[rev-vdW-DF2] CH3C(CH3)OH adsorbate on W(110): nearest-neighbour C_ads–W_surf distance = 2.27 angstrom, nearest-neighbour O_ads–W_surf distance = 2.18 angstrom, d_C–C of the adsorbed species = 1.52 angstrom, length of the C–O bond in the adsorbed state = 1.53 angstrom